{"compound": "bare (100) face of MgO", "system": "surface Mg atom (bonded to 5 O, and to F of the adsorbate; 0.1 Å above the adsorbate-free surface's top heavy atom; one of 4 alike) beside intact adsorbed MoF6, coverage 0.71 × 10¹⁴ cm⁻²", "method": "PBEsol ΔSCF on r2SCAN+rVV10 geometries", "remark": "its lab check passed, but had no case like this; a bond of the surface opens", "Mg 2p3/2 core-level shift with respect to the substrate line [eV]": 0.73}